DFT results

DFT (r2SCAN) run on amorphous InGaZnO4 (cooled at 3 K/ps), O atom (bonded to 1 In and 2 Zn; 3.77 Å from the defect) at an O vacancy (charge 0; the missing O was bonded to 1 In, 1 Ga and 2 Zn; nearest metals Zn at 1.7 Å, Ga at 1.8 Å, Zn at 2.3 Å, In at 2.4 Å and Zn at 2.9 Å) (remark: such values missed their lab check; a learned potential made the glass) finished: ¹⁷O quadrupolar coupling constant C_Q = 3.58 MHz, EFG asymmetry parameter η = 0.19
HSE06 on r²SCAN geometries run on amorphous In-Ga-Zn oxide (In:Ga:Zn = 2:3:1), Ga atom (neighbours O at 1.83, 1.83 and 1.94 Å; nearest metal Ga at 2.75 Å; 1.85 Å from the defect) with the most spin in its sphere at an O vacancy (charge +1; the missing O was bonded to 2 Ga and 1 Zn; nearest metals Ga at 1.8 Å, Ga at 1.8 Å, Zn at 2.7 Å, Ga at 3.5 Å and Zn at 3.5 Å) (remark: a learned potential made the glass; this form is never the stable one in HSE06) finished: Ns↑ − Ns↓ in the atom's PAW sphere = 0.046 electrons, p-orbital spin population in the atom's PAW sphere = 0.093 electrons, l = 2 spin population in the atom's PAW augmentation sphere = 0.017 electrons
r²SCAN+rVV10 run on Lu-doped wurtzite AlN with Lu on 33.3% of cation sites, (0001) film, εxx = εyy = +2%, single SQS cell (Al32Lu16N48) finished: average Bader charge of Al = 2.48 e, average Bader charge of Lu = 1.94 e, average Bader charge of N = -2.30 e
LAK on r²SCAN geometries run on amorphous In-Ga mixed oxide with a molar In-to-Ga ratio of 1:2, In atom (neighbours O at 2.03, 2.04, 2.20, 2.22 and 2.30 Å; H at 2.19 Å; nearest metal Ga at 3.07 Å; 2.19 Å from the defect) at an O vacancy holding two H (charge +1; as two H on metals; the missing O was bonded to 1 In and 2 Ga; nearest metals Ga at 1.8 Å, In at 2.4 Å, In at 3.1 Å, Ga at 3.3 Å and Ga at 3.4 Å) (remark: a learned potential made the glass; this form is never the stable one in HSE06) finished: Ns↑ − Ns↓ in the atom's PAW sphere = -0.004 electrons, p-orbital spin population in the atom's PAW sphere = -0.003 electrons, l = 2 spin population in the atom's PAW augmentation sphere = 0.003 electrons
r²SCAN ΔSCF on r²SCAN+rVV10 geometries run on bare NiSi(010), in the setting Pnma, whose b is the shortest axis, surface Ni atom (bonded to 4 Si, and to Cl of the adsorbate; 0.2 Å above the adsorbate-free surface's top heavy atom; one of 2 alike) beside intact adsorbed SiCl4, coverage 0.89 per nm² (remark: its lab check passed, but had no case like this; the thin slab distorts; the surface is metastable, as it has a lower form; at best metastable, as a reacted form is lower) finished: nickel 2p3/2 core-electron binding energy shift (ΔCEBE) from the same level in the substrate = -0.88 eV, Ni 2p3/2 core-level shift excluding final-state screening, relative to the same line of the substrate = -0.82 eV, Ni 2p3/2 core-level shift from the substrate line (final-state part only) = -0.06 eV
r²SCAN+rVV10 run on α-cristobalite SiO2(101) surface with a single-silanol density of 4.9 nm⁻², reaction O-Zr(NMe2)3* → O-Zr(NMe2)(NMeCH2)* + HNMe2 (hydrogen transfer between ligands; following O-H* + Zr(NMe2)4 → O-Zr(NMe2)3* + HNMe2; the grafted Zr is bonded to one O and one OH of the surface), 1.63 nm² surface cell (remark: not checked against measurements; a lower path may exist; other bonds change too) finished: ΔE‡_rev (adsorbed products) = 1.03 eV
ωB97M-V/C-PCM//B3LYP-D4 run on Si-O bond breaking by HF (aqueous, SiO_xN_y cluster model Si(OSiH3)2(NH2)-OSiH3), 3 additional explicit H₂O, etchant at 1 mol L⁻¹, associative reaction path (remark: this method missed its lab check; the vibrations don't confirm a saddle) finished: free energy of the Si–O bond-breaking transition state TS4 relative to the isolated reactants at 25 °C = 8.9 kJ mol⁻¹
ωB97M-V/SMD//B3LYP-D4 with 12 explicit outer waters plus a DLPNO-CCSD(T) correction found without them run on the aqueous equilibrium [PtCl(OH)3(H2O)2] ⇌ [PtCl(OH)4(H2O)]⁻ + H⁺ (remark: the same calculation in ωB97M-V/SMD missed its lab check; the method's mean absolute error on like measurements is 1.9 log units) finished: −log₁₀ Ka (T = 25 °C) = 6.5
DD-RSH-CAM run on CuAu-ordered Ga0.5Al0.5As in P-4m2, F_{As} defect, ordered alloy finished: highest stable charge state = 2 e, lowest stable defect charge state = -2 e
DFT (r2SCAN) run on substitutional F on the O site in amorphous Ga-Zn-O (Ga:Zn = 1:1), total charge +1, fluoride configuration, F bonded 1.94 Å from one Ga and 1.95 Å from another (remark: a learned potential made the glass) finished: harmonic frequency of the defect's highest localized mode with the host clamped = 413 cm⁻¹, Bader partial charge on that fluorine = -0.79 e
DFT (r2SCAN) run on substitutional Cl on Si sites at the (101) twin boundary of C54-TiSi2, area per solute 0.80 nm², axis convention a < b < c (remark: not checked against measurements) finished: energy change on moving the solute from a substitutional site in bulk TiSi2 to the most stable segregation site = 0.05 eV
a collision-limit estimate on CCSD(T)//PBE0-D3(BJ) run on gas-phase reaction LaHCl2 → LaCl2 + H (remark: not checked against measurements) finished: log10 of an upper bound on the high-pressure rate constant in s⁻¹ at 200 °C = -16.0, log10 of an upper bound on the high-pressure rate constant in s⁻¹ at 300 °C = -10.5, log10 of an upper bound on the high-pressure rate constant in s⁻¹ at 400 °C = -6.6
rev-vdW-DF2//r²SCAN+rVV10 run on non-crystalline HfO2 with 6.7 surface OH groups per square nanometer, reaction O-H* + Hf(NMe2)4 → O-Hf(NMe2)3* + HNMe2 (Hf(NMe2)4 = tetrakis(dimethylamido)hafnium) at a full inhibitor layer of trimethoxy(phenyl)silane (bound by SiPh(OMe)3 + H* → SiC8H11O2* + CH4O; 2.5 per nm²), less one molecule per cell,, 1.19 nm² supercell (remark: not checked against measurements; a higher saddle may lie on the way; a surface atom is drawn up, over an unknown barrier; an unconfirmed saddle; one patch of a glass that a learned potential made; the reference layer relaxed to a lower form) finished: ETS − E(separated reactants) = 0.13 eV, ETS − EIS, with the adsorbed state as initial state (IS) = 0.95 eV, change in transition-state energy on inhibition, inhibited minus uninhibited, most favourable site on each surface = 1.80 eV
optB88-vdW//r²SCAN+rVV10 run on clean (100) surface of TiN, reaction [C5H4N]* + RuCp2 → C5H5* + [C5H4N]Ru(C5H5)* (RuCp2 = bis(cyclopentadienyl)ruthenium) at a full inhibitor layer of pyridine (bound by pyridine → C5H4N* + ½ H2; 4.5 per nm²), less one molecule per cell,, 1.78 nm² supercell (remark: not checked against measurements; a structure isn't fully relaxed; from a constrained structure, not a true saddle) finished: ETS − E(separated reactants) = 5.88 eV, ETS − EIS, with the adsorbed state as initial state (IS) = 6.60 eV
LAK on r²SCAN geometries run on amorphous In-Ga-Zn oxide (In:Ga:Zn = 1:1:2), O atom (bonded to 2 In and 2 Zn; 3.46 Å from the defect) at interstitial H (charge +1; as a hydroxyl; nearest metals Zn at 2.2 Å, Zn at 2.5 Å, Zn at 2.5 Å, In at 2.7 Å and Zn at 3.1 Å) (remark: such values missed their lab check; a learned potential made the glass) finished: ¹⁷O quadrupolar coupling constant C_Q = 2.36 MHz
DFT (r2SCAN) run on Ge, P_{i} defect (remark: the spin is unsure; a lower state may be missing) finished: number of unpaired electrons (q = +1) = 0.0, number of unpaired electrons (q = 0) = 1, number of unpaired electrons (q = -1) = 0.0, local magnetic moment on the P atom in charge state 0, within its PAW sphere = 0.26 μ_B
PW6B95-D3(BJ)//ωB97X-D3(BJ) run on reactant complex of the gas-phase ligand exchange Ti(N(CH3)2)2Cl2 + AlH3 → TiH(N(CH3)2)Cl2 + AlH2(N(CH3)2), spin multiplicity 1 (remark: not checked against measurements) finished: relative enthalpy at 298 K (vs. separated reactants) = -99.4 kJ mol⁻¹
ωB97M-V//ωB97X-D3(BJ) run on gaseous C2H6, name: ethane finished: vertical ionization energy = 12.37 eV, IE_ad = 11.30 eV
r²SCAN-D4//ωB97X-D3(BJ) run on the gas-phase ion-pair formation e⁻ + LaH(OMe)2 → La(OMe)2⁺ + H⁻ + e⁻ (remark: not checked against measurements) finished: reaction threshold energy from thermochemistry at 0 K = 6.78 eV
ωB97M-V/C-PCM//B3LYP-D4 with no outer waters run on the aqueous equilibrium [Pt(H2O)4]²⁺ + C3H4N2 ⇌ [Pt(C3H4N2)(H2O)3]²⁺ + H2O, ligand, in any protonation state: pyrazole (remark: the same calculation in ωB97M-V/SMD missed its lab check) finished: lg K for complex formation at 25 °C = 15.1
r²SCAN+rVV10 run on non-crystalline Si2N2O, reaction Si-N + HF → Si-F + H-N of one molecule with one Si-N bond, one reaction site chosen for its low-lying saddle point, scissile bond 1.73 Å, target Si with a first shell of 3 O and 1 N, leaving N shared by 3 Si at 116° and 123° to the scissile bond (remark: this method missed its lab check on reaction energies; a learned potential made the glass; the attacked bond doesn't fully break) finished: ΔGr (T = 25 °C, pi = 1 bar for every gas) = 0.03 eV, ΔGr (T = 400 °C, pi = 1 bar for every gas) = 0.63 eV, ΔGr (T = 900 °C, pi = 1 bar for every gas) = 1.41 eV
rev-vdW-DF2 run on reaction Ru(acac)3* → Ru(CH3C(O)CHC(CH2)O)(acac)2* + H* on Ru(0001) precovered with 1.3 acac per nm², 1.59 nm² cell, acac: acetylacetonate (remark: this method missed its lab check on clean surfaces' barriers) finished: barrier height from the adsorbed reactant to the transition state = 0.08 eV, change in apparent activation energy relative to the clean surface, both measured from the gas phase = 0.81 eV
HISS run on interstitial H in non-crystalline In-Zn oxide of metal ratio In:Zn = 1:5, structure 3, 150 atoms per cell, EF = EC, μ = ½E(H2) (remark: a learned potential made the glass; not checked against measurements; includes a lasting rearrangement of the glass) finished: E_form at the most stable site (OH beside 2 trapped e⁻, q = -1) = -0.52 eV
CCSD(T)//ωB97X-D3(BJ) run on gas-phase dissociative electron attachment e⁻ + SiMe2(OH) → SiMe(OH) + CH3⁻ (remark: not checked against measurements) finished: reaction threshold energy from thermochemistry at 0 K = 2.12 eV